First-principles data

* 4H-silicon carbide, substitutional vanadium on the Si site neighboring a C vacancy, 4H polytype, charge 0, spin 1/2, on the hexagonal site of C and the hexagonal site of Si, about Cs symmetry, nucleus: C with 4 Si at 1.87 to 1.89 Å, 3.46 Å from the atom with the most spin, mean of 2 alike: r²SCAN on HSE06 geometries (remark: in a test radical the isotropic part was over 25% off the all-electron value) A_iso(¹³C) -12.2 MHz, b(¹³C) (where A∥ = a + 2b) -1.32 MHz
* cubic diamond (carbon), substitutional Ni impurity, charge 0, spin 1, about C3v symmetry, nucleus: C with 3 C at 1.51 Å and 1 Ni at 1.77 Å, 1.77 Å from the atom with the most spin: HSE A_iso(¹³C) -11.0 MHz, b(¹³C) (where A∥ = a + 2b) -2.30 MHz, N↑ − N↓ in the atom's Voronoi cell -0.041 electrons, atomic s spin population ρ_s (PAW sphere) -0.004 electrons, p-orbital spin population in the atom's PAW sphere -0.036 electrons